Crystal & Space group & Case & Theory & Remark & Result \\
\hline
AuCu3Sn4 & C2/m & +3% shear strain between [010] and [100] & DFT-PBEsol & - & N(E) within ~0.2 eV of E$_{F}$ 0.318 states/eV per atom; strain energy 2.066 meV/atom \\
Ru$_{2}$Br$_{3}$I$_{3}$ & Amm2, orthorhombic & - & DFT-PBE & - & N(E) within ~0.2 eV of E$_{F}$ 0.779 states/eV per atom \\
W2Si3C5 & I-4m2 & -1% biaxial strain in the (001) plane & r2SCAN+rVV10 & doubtful: the average over energy may be far from the value at the Fermi level itself, and can even change the other way & N(E) within ~0.2 eV of E$_{F}$ 0.324 states/eV per atom \\
bcc elemental antimony & - & - & WC & - & N(E) within ~0.2 eV of E$_{F}$ 0.604 states/eV per atom; mean Fermi velocity ⟨v$_{F}$⟩ 14.47 10⁵ m/s \\
CaNTe3 & R-3 & - & vdW-DF-cx & - & N(E) within ~0.2 eV of E$_{F}$ 0.253 states/eV per atom \\
SnInAg$_{6}$ & P4/mmm, tetragonal & -1% uniaxial deformation along [001] & DFT (LDA) & - & N(E) within ~0.2 eV of E$_{F}$ 0.300 states/eV per atom \\
B2NAs & C2/m & - & rVV10 & - & N(E) within ~0.2 eV of E$_{F}$ 0.146 states/eV per atom \\
MnV$_{3}$NbTa & R3m, rhombohedral & (0001) in-plane biaxial strain of +2% & DFT-PBEsol & - & N(E) within ~0.2 eV of E$_{F}$ 0.533 states/eV per atom \\
Al$_{2}$Ni$_{3}$Mn & P4/mmm, tetragonal & -1.5% uniaxial deformation along [100] & DFT-PBEsol & - & N(E) within ~0.2 eV of E$_{F}$ 0.541 states/eV per atom; spin polarization ratio near the Fermi energy -19.85 %; highest spin magnetic moment among all atomic sites 3.409 Bohr magnetons; strain energy 0.659 meV/atom; uniaxial stress (tension positive) -1.260 GPa \\
MnGeO2 & P4mm & - & rev-vdW-DF2 & - & N(E) within ~0.2 eV of E$_{F}$ 0.315 states/eV per atom; mean Fermi velocity ⟨v$_{F}$⟩ 3.594 10⁵ m/s; spin polarization ratio near the Fermi energy 2.92 %; highest spin magnetic moment among all atomic sites 3.455 Bohr magnetons \\
Ti & Fm-3m & - & DFT-PBE & - & N(E) within ~0.2 eV of E$_{F}$ 1.558 states/eV per atom; mean Fermi velocity ⟨v$_{F}$⟩ 3.755 10⁵ m/s \\
NbZrN$_{2}$ & P$\bar{6}$m2, hexagonal & +2.4% uniaxial deformation along [11$\bar{2}$0] & SCAN & - & N(E) within ~0.2 eV of E$_{F}$ 0.412 states/eV per atom; mean Fermi velocity ⟨v$_{F}$⟩ 4.180 10⁵ m/s \\
HfGeSi & Fdd2 & - & DFT (LDA) & - & N(E) within ~0.2 eV of E$_{F}$ 0.336 states/eV per atom \\
NiCo$_{2}$Mn & Pmma, orthorhombic & +2% uniaxial deformation along [010] & TPSS & - & N(E) within ~0.2 eV of E$_{F}$ 1.131 states/eV per atom; spin polarization ratio near the Fermi energy -28.01 %; highest spin magnetic moment among all atomic sites 3.115 Bohr magnetons \\
AgInSTe & R3m & - & DFT-PBEsol & - & N(E) within ~0.2 eV of E$_{F}$ 0.376 states/eV per atom; mean Fermi velocity ⟨v$_{F}$⟩ 5.312 10⁵ m/s \\
Zr$_{4}$SiGe$_{3}$ & Pmm2, orthorhombic & - & DFT-PBEsol & - & N(E) within ~0.2 eV of E$_{F}$ 0.363 states/eV per atom \\
GaGe$_{2}$InTe$_{5}$ & P3m1, trigonal & - & rev-vdW-DF2 & - & N(E) within ~0.2 eV of E$_{F}$ 0.350 states/eV per atom \\
B1 lanthanum monophosphide & - & (001) in-plane biaxial strain of +1.5% & DFT-r2SCAN & doubtful & N(E) within ~0.2 eV of E$_{F}$ 0.057 states/eV per atom \\
W$_{3}$Ge$_{2}$Si$_{4}$ & I4/mmm, tetragonal & (001) in-plane biaxial strain of +1.5% & revPBE & - & N(E) within ~0.2 eV of E$_{F}$ 0.125 states/eV per atom \\
Mo3Fe3Sn2 & Amm2 & - & DFT-PBE & - & N(E) within ~0.2 eV of E$_{F}$ 0.590 states/eV per atom; spin polarization ratio near the Fermi energy 5.31 %; highest spin magnetic moment among all atomic sites 2.461 Bohr magnetons \\
Co$_{2}$Zr & Fd$\bar{3}$m, cubic & - & WC & - & N(E) within ~0.2 eV of E$_{F}$ 1.237 states/eV per atom \\
Ag2CuSn & Pmm2 & +1.6% biaxial strain in the (001) plane & DFT-PBEsol & - & N(E) within ~0.2 eV of E$_{F}$ 0.259 states/eV per atom; ⟨σ$_{∥}$⟩ (tension positive) 1.822 GPa \\
Zn$_{4}$SSe$_{3}$ & Pmm2, orthorhombic & pressurized to 2 GPa & rev-vdW-DF2 & doubtful: the average over energy may be far from the value at the Fermi level itself, and can even change the other way & N(E) within ~0.2 eV of E$_{F}$ 0.192 states/eV per atom \\
Al$_{2}$In$_{2}$NAs$_{3}$ & R3m, rhombohedral & - & DFT-PBEsol & - & N(E) within ~0.2 eV of E$_{F}$ 0.093 states/eV per atom \\
CuGaSe2 & Pmn21 & - & DFT-r2SCAN & - & N(E) within ~0.2 eV of E$_{F}$ 0.021 states/eV per atom \\
GaGe2SbTe5 & P3m1 & -0.75% biaxial strain in the (0001) plane & rVV10 & - & N(E) within ~0.2 eV of E$_{F}$ 0.353 states/eV per atom; strain energy 0.778 meV/atom; ⟨σ$_{∥}$⟩ (tension positive) -0.479 GPa \\
CuCo & P6$_{3}$/mmc, hexagonal & +1.5% (0001) biaxial strain, out-of-plane dimension fixed & DFT (LDA) & - & N(E) within ~0.2 eV of E$_{F}$ 0.986 states/eV per atom; mean Fermi velocity ⟨v$_{F}$⟩ 3.226 10⁵ m/s; spin polarization ratio near the Fermi energy -67.55 %; highest spin magnetic moment among all atomic sites 1.612 Bohr magnetons \\
BaSrTi$_2$Se$_6$ & P4/mmm, tetragonal & P = 2 GPa & DFT (LDA) & doubtful & N(E) within ~0.2 eV of E$_{F}$ 0.347 states/eV per atom \\
VSiC$_{2}$ & P6$_{3}$mc, hexagonal & - & DFT-PBEsol & - & N(E) within ~0.2 eV of E$_{F}$ 0.498 states/eV per atom \\
ordered CdS$_{0.25}$Se$_{0.25}$Te$_{0.5}$ & Pmm2 & - & DFT (LDA) & doubtful & N(E) within ~0.2 eV of E$_{F}$ 0.251 states/eV per atom \\
Mn$_{2}$SbPSe$_{6}$ & - & nanosheet & DFT-r2SCAN & not the ground state & N(E) within ~0.2 eV of E$_{F}$ 0.230 states/eV per atom; spin polarization ratio near the Fermi energy 99.77 %; highest spin magnetic moment among all atomic sites 3.852 Bohr magnetons \\
FeInO$_{3}$ & R3c, rhombohedral & ISPIN = 1 & WC & - & N(E) within ~0.2 eV of E$_{F}$ 1.178 states/eV per atom \\